DFT results

| Crystal | Symmetry | System | Functional | Remark | E_surf [J/m^2] |
|---|---|---|---|---|---|
| SnSeTe | C2/m | (100) slab, t_film = 11.6 Å | HSE06 hybrid DFT | doubtful: it includes the strain energy of another functional's geometry | 0.05 |
| Rb2Au2SeTe | Amm2 | (010) surface, 14.0 Å film | SG4 | doubtful: it includes the strain energy of another functional's geometry | 0.12 |
| CdZn₄Se₂Te₃ | R3m | (112̄0) slab, t_film = 6.3 Å | PET-OMat-S (machine-learned potential) | - | 0.21 |
| Ba₂LaRh | P4/nmm | (100) slab, t_film = 12.3 Å | HISS+SOC | doubtful: it includes the strain energy of another functional's geometry | 0.55 |
| CsCdAs | P4/nmm | (100) surface, 13.8 Å film | HSE06 hybrid DFT | - | 0.34 |
| CmCl₃ | P6₃/m | (101̄0) slab, t_film = 12.7 Å | BEEF-vdW | doubtful: it includes the strain energy of another functional's geometry | 0.14 |
| Mg2PdAl | P63/mmc | (0001) surface, 12.9 Å film | HSE06 hybrid DFT | doubtful: it includes the strain energy of another functional's geometry | 0.84 |
| Cs₂LaAgI₆ | P3̄m1 | (101̄0) slab, t_film = 7.2 Å | r2SCAN meta-GGA | doubtful: it includes the strain energy of another functional's geometry | 0.07 |
| Tl₂RuCl₂Br₄ | C2/m | (110) slab, t_film = 22.6 Å | DFT (PBEsol) | - | 0.06 |
| HfTa₂C₂ | Immm | (010) slab, t_film = 4.3 Å | WC | doubtful: it includes the strain energy of another functional's geometry | 2.75 |
| PdNi₂ | Immm | (100) slab, t_film = 6.5 Å | MACE-MPA-0 (machine-learned potential) | - | 1.98 |
| Zr₃Ti₂Ag | P4/mmm | (110) slab, t_film = 4.3 Å | WC | doubtful: it includes the strain energy of another functional's geometry | 1.56 |